Computed values

RPBE predicts that a substitutional Nb impurity at the Zr site in SnZrBa2O6 in Fm-3m (on 1 of 4 sublattice sites) (remark: doubtful: the moment doesn't fit the electron count, so bands are partly filled on this k-mesh) has a net spin moment of the cell of 0.778 μB and a largest spin moment on one atom of 0.552 μB.

PBE+D3(BJ) predicts that a neutral Zn vacancy in Zn2Mg5O7 in P-1 (28 atoms per supercell) has a net spin moment of the cell of 2 μB and a largest spin moment on one atom of 0.345 μB.

PBEsol predicts that As substituting for Se in Sn2S3Se in Imm2 (1 in 4) (remark: doubtful) has a net spin moment of the cell of 0.001 μB and a largest spin moment on one atom of 0.000 μB.

PBE predicts that neutral interstitial O in L12 PdNi3 in Pm-3m (32 atoms per supercell) (remark: doubtful) has a net spin moment of the cell of 19.12 μB.

PBE+D3(BJ) gives a substitutional In impurity at the Si site in orthorhombic SiS2 (on 1 of 16 sublattice sites) (remark: doubtful: the moment doesn't fit the electron count, so bands are partly filled on this k-mesh) a net spin moment of the cell of 0.626 μB and a largest spin moment on one atom of 0.038 μB.

rVV10 predicts that a neutral Re vacancy in Ag2ReCl6 in R-3 (36 atoms per supercell) (remark: not the ground state) has a net spin moment of the cell of 5 μB and a largest spin moment on one atom of 1.103 μB.

PBE+D3(BJ) gives a neutral Ag interstitial in AgSbBr4 in P2/m (24 atoms per supercell) (remark: doubtful: the moment doesn't fit the electron count, so bands are partly filled on this k-mesh) a net spin moment of the cell of 0.628 μB and a largest spin moment on one atom of 0.073 μB.

r²SCAN+rVV10 predicts that a neutral Se-on-I antisite in SbSeI in Pnma (24-atom cell) has a net spin moment of the cell of 1 μB and a largest spin moment on one atom of 0.310 μB.

RPBE gives a neutral C vacancy (site 2 of 6) in HfSiC2 in P3m1 (36 atoms per supercell) (remark: doubtful: the moment doesn't fit the electron count, so bands are partly filled on this k-mesh) a net spin moment of the cell of 0.875 μB and a largest spin moment on one atom of 0.109 μB.

PBEsol0 predicts that a substitutional Sn impurity at the Ga site in Al2GaN3 in P3m1 (on 1 of 4 sublattice sites) (remark: doubtful) has a net spin moment of the cell of 0.002 μB and a largest spin moment on one atom of 0.000 μB.

PBE predicts that a substitutional Br impurity at the Se site in MoSeTe in P-6m2 (on 1 of 8 sublattice sites) (remark: doubtful: the moment doesn't fit the electron count, so bands are partly filled on this k-mesh) has a net spin moment of the cell of 0.561 μB and a largest spin moment on one atom of 0.205 μB.

PBEsol gives a neutral Te vacancy in ZnCoTe2 in P-4m2 ((001)-oriented, in-plane biaxial strain of +3%, supercell size 32 atoms) a net spin moment of the cell of 0.002 μB and a largest spin moment on one atom of 1.627 μB.

PBE gives Zn substituting for In in InAl3O6 in R3 (1 in 4) a net spin moment of the cell of 1 μB and a largest spin moment on one atom of 0.081 μB.

PBE+D3(BJ) gives a neutral S vacancy (site 3 of 4) in ordered Ti0.5Zr0.5S2 in P3m1 (24 atoms per supercell) (remark: doubtful: the moment doesn't fit the electron count, so bands are partly filled on this k-mesh) a net spin moment of the cell of 1.768 μB and a largest spin moment on one atom of 0.479 μB.

r2SCAN predicts that a substitutional N impurity at the O site (site 1 of 4) in TaScO4 in Pc (dopant: N, 12.5%) has a net spin moment of the cell of 1 μB.

HSE06 gives a neutral As vacancy in Al3As2Sb in I-4m2 (30-atom cell) a net spin moment of the cell of 0.988 μB and a largest spin moment on one atom of 0.039 μB.

LDA gives a substitutional B impurity at the C site in 3C-SiC in F-43m (on 1 of 16 sublattice sites) (remark: doubtful) a net spin moment of the cell of 0.262 μB and a largest spin moment on one atom of 0.046 μB.

r2SCAN predicts that S substituting for Cl in matlockite-type BaFCl in P4/nmm (1 in 8) has a net spin moment of the cell of 0.999 μB and a largest spin moment on one atom of 0.515 μB.

SCC-DFTB (tight binding) gives a neutral Si vacancy in diamond cubic Si in Fd-3m (54-atom cell) a net spin moment of the cell of 0.000 μB and a largest spin moment on one atom of 0.000 μB.

r²SCAN+D3(BJ) predicts that a substitutional Sb impurity at the Se site (site 2 of 3) in ordered W0.5Mo0.5S1.25Se0.75 in P3m1 (dopant: Sb, 16.7%) (remark: doubtful: the moment doesn't fit the electron count, so bands are partly filled on this k-mesh) has a net spin moment of the cell of 0.656 μB and a largest spin moment on one atom of 0.408 μB.

SCAN predicts that a substitutional In impurity at the Ge site (site 3 of 5) in ordered Ge2.5Si0.5N4 in Pm (dopant: In, 20%) has a net spin moment of the cell of 1 μB and a largest spin moment on one atom of 0.274 μB.

LDA gives a substitutional Ti impurity at the Y site (site 1 of 2) in ordered YIn0.5Ga0.5AlN3 in P1 (dopant: Ti, 16.7%) (remark: doubtful) a net spin moment of the cell of 0.439 μB and a largest spin moment on one atom of 0.302 μB.

PBE gives a substitutional Sn impurity at the Ga site (next to 4 P) in ordered In0.5Ga0.5P0.5Sb0.5 in P3m1 (dopant: Sn, 12.5%) (remark: doubtful: the moment doesn't fit the electron count, so bands are partly filled on this k-mesh) a net spin moment of the cell of 0.534 μB and a largest spin moment on one atom of 0.088 μB.

PBE predicts that a substitutional N impurity at the O site (4-fold site) in monoclinic HfO2 (dopant: N, 6.25%) has a net spin moment of the cell of 1 μB and a largest spin moment on one atom of 0.534 μB.

PBEsol gives Bi substituting for Se (site 3 of 5) in a sheet of Sn3SSe5 (1 in 15) (remark: doubtful) a net spin moment of the cell of 1 μB.

PBE gives a substitutional As impurity at the Se site in ordered PbS0.75Se0.25 in I4/mmm (on 1 of 4 sublattice sites) (remark: doubtful) a net spin moment of the cell of 0.204 μB and a largest spin moment on one atom of 0.037 μB.

PBE gives N substituting for O (site 3 of 3) in Ta2O5 in Cmmm (1 in 20) a net spin moment of the cell of 1 μB and a largest spin moment on one atom of 0.506 μB.

PBE+D3(BJ) predicts that a substitutional Ta impurity at the Sn site in SnSSe in P-3m1 (dopant: Ta, 25%) (remark: doubtful: the moment doesn't fit the electron count, so bands are partly filled on this k-mesh) has a net spin moment of the cell of 0.531 μB and a largest spin moment on one atom of 0.344 μB.

PBE gives F substituting for O in Si2N2O in Cmc21 (1 in 6) a net spin moment of the cell of 1 μB and a largest spin moment on one atom of 0.221 μB.

RPBE gives a substitutional N impurity at the O site (site 4 of 4) in PbGe2SiO8 in C2 (dopant: N, 6.25%) a net spin moment of the cell of 1.001 μB and a largest spin moment on one atom of 0.643 μB.

PBEsol predicts that a substitutional Cd impurity at the Ga site (site 1 of 3) in ordered In0.5Ga0.5N in Cm (dopant: Cd, 11.1%) (remark: doubtful: the moment doesn't fit the electron count, so bands are partly filled on this k-mesh) has a net spin moment of the cell of 0.553 μB and a largest spin moment on one atom of 0.114 μB.

HSE06 predicts that a substitutional Si impurity at the As site in ordered In2.5Ga0.5N2As in P31m (on 1 of 6 sublattice sites) (remark: doubtful) has a net spin moment of the cell of 1 μB.